* MnCN2 (space group R-3m), S substituting for N, 1 in 16: DFT-HSE06 (remark: doubtful) total spin moment per cell 0.000 μ_B, largest atomic spin magnetic moment 4.519 μ_B
* tetragonal MgHf$_{4}$Zn$_{5}$ (space group P4/mmm): DFT-HSE06 computed band gap 0.00 eV
* monoclinic SrAu$_{6}$Ga$_{2}$ (space group C2/m), V$_\text{Sr}$ (q = 0), 36-atom supercell: DFT-PBEsol electronic density of states near the Fermi level (within about 0.4 eV) 0.340 states/eV per atom
* rhombohedral BaIrIn$_{2}$ (space group R3m): r2SCAN+SOC electronic density of states near the Fermi level (within about 0.2 eV) 0.545 states/eV per atom, Fermi velocity averaged over the Fermi surface 4.205 10⁵ m/s
* (001)-oriented monoclinic InAlSe$_{2}$ surface (space group C2/c), 22.1-Å-thick slab: DFT-HSE06 electron affinity 3.87 eV
* tetragonal BaSr$_{2}$Hf$_{3}$O$_{9}$ (space group P4/mmm), Ta$_\text{Hf}$ (site 1 of 2), 1/6 substitution: DFT-r2SCAN computed largest gap near E$_{F}$ 3.527 eV, computed gap between the highest occupied and lowest unoccupied levels 0.000 eV
* cubic RuPdAs (space group F$\bar{4}$3m), As$_\text{i}$ (q = 0), 48-atom supercell: DFT-r2SCAN electronic density of states near the Fermi level (within about 0.4 eV) 0.383 states/eV per atom
* (110)-oriented orthorhombic LaInOSe$_{2}$ surface (space group Aem2), 10.6-Å-thick slab: DFT-HSE06 mean NN distance 2.427 Å, film thickness t from the outermost nuclear positions 11.05 Å, minimum interatomic distance 2.164 Å
* SrMg5Se5S (space group Cm): DFT-PBEsol (remark: doubtful) CBM effective mass 0.16 m0
* (110)-oriented tetragonal MgTaPt$_{2}$ surface (space group P4/mmm), 8.1-Å-thick slab: HISS+SOC computed band gap 0.00 eV
* trigonal Pd$_{7}$Au$_{2}$ (space group P$\bar{3}$1m), V$_\text{Au}$ (q = 0), 27-atom cell, Au-rich growth conditions: DFT-r2SCAN energy of formation 1.35 eV
* Ca2PtAu (space group P21/m), (100) surface, 10.8 Å film: DFT-HSE06 WF 2.49 eV
* hexagonal Ta$_{3}$Te$_{4}$ (space group P6$_{3}$/m): HISS electronic density of states near the Fermi level (within about 0.4 eV) 0.250 states/eV per atom
* Mg2Zr2Ti (space group I4/mmm): DFT-r2SCAN atomic volume 21.8 Å^3/atom
* (10$\bar{1}$0)-oriented hexagonal ScAgSn surface (space group P6$_{3}$mc), 11.8-Å-thick slab: DFT (LDA) WF 4.78 eV
* hexagonal Ca$_{5}$Pb$_{3}$ (space group P6$_{3}$/mcm), Ag$_\text{Pb}$, 1/12 substitution: DFT-PBEsol (remark: doubtful) substitutional energy 0.75 eV
* triclinic HfTa$_{4}$Nb$_{2}$C$_{7}$ (space group P$\bar{1}$), Hf$_\text{Nb}$ (q = 0), 28-atom supercell: DFT-HSE06 electronic density of states near the Fermi level (within about 0.4 eV) 0.236 states/eV per atom
* orthorhombic InPd$_{4}$Bi$_{2}$Sb (space group Imm2): r2SCAN+SOC electronic density of states near the Fermi level (within about 0.4 eV) 0.450 states/eV per atom
* tetragonal Cd$_{2}$Zn$_{2}$SeTe$_{3}$ (space group P$\bar{4}$m2): HSE12 computed largest gap near E$_{F}$ 1.920 eV, computed gap between the highest occupied and lowest unoccupied levels 1.920 eV
* monoclinic Pt$_{2}$Cu$_{3}$ (space group Pm), V$_\text{Cu}$ (q = 0) (site 5 of 6), 30-atom supercell: DFT-HSE06 electronic density of states near the Fermi level (within about 0.4 eV) 0.364 states/eV per atom
* tetragonal BaCaMg$_{4}$Au$_{6}$ (space group I4/mmm): mBEEF atomic volume 20.3 Å^3/atom
* triclinic LiNiSO$_{4}$F (space group P$\bar{1}$): DFT-HSE06 unit-cell edge length a 5.127 Å, lattice parameter b 5.386 Å, length of lattice vector c 7.217 Å
* MgZrAg, (110) surface slab, approximately 12 Å thick, indexed in the ordered unit cell, with Cu on the outermost Ag sites: DFT-HSE06 net magnetic moment μ 0.10 μB/atom
* IrPTe (space group Pca21), (010) surface, 6.1 Å film: GW (G0W0 from r2SCAN) computed min. direct gap 1.715 eV
* tetragonal Mg$_{14}$YSc (space group P4/mmm), In$_\text{Mg}$ (next to 8 Mg), doped with 7.14% indium: DFT-PBEsol electronic density of states near the Fermi level (within about 0.4 eV) 0.511 states/eV per atom
* full-Heusler MnCo$_{2}$Sn, Ge$_\text{Mn}$, 1/8 substitution: PBEsol+DMFT maximum PM-phase persistent d-shell moment 3.537 μ_B, largest instantaneous d-electron local moment 3.688 μ_B
* CaSn2S4 (space group Ama2), neutral S vacancy (3-fold site), 28-atom cell, from the pure elements: PET-OMat-S+D3(BJ) (machine-learned potential) energy of formation 1.29 eV
* (010)-oriented monoclinic Au$_{4}$Cu$_{5}$Zn surface (space group C2/m), 3.9-Å-thick slab: GAM computed band gap 0.00 eV
* MgZn5O6 (space group P-4m2): DFT-HSE06 computed largest gap near E$_{F}$ 2.728 eV, computed gap between the highest occupied and lowest unoccupied levels 2.728 eV
* monoclinic BaNiSiGe (space group Pm): HSEsol atomic volume 20.2 Å^3/atom
* (11$\bar{2}$0)-oriented trigonal Ba$_{2}$CdZnO$_{2}$S$_{2}$ surface (space group P3m1), 6.1-Å-thick slab: DFT-HSE06 mean NN distance 2.196 Å, film thickness t from the outermost nuclear positions 4.397 Å, minimum interatomic distance 1.837 Å
* hexagonal La$_{3}$Ag$_{2}$NiGa$_{3}$ (space group P$\bar{6}$2m): SevenNet-l3i5 (machine-learned potential) elastic stiffness c44 20.04 GPa, largest normal-mode wavenumber at the simulation cell's Brillouin-zone center 134.1 cm^-1, Poisson's ratio (Voigt–Reuss–Hill average) 0.378, aggregate compressional wave velocity V$_{P}$ 3.160 km s⁻¹, v$_{t}$ (polycrystal) 1.401 km s⁻¹, Debye temperature (elastic) 164.9 K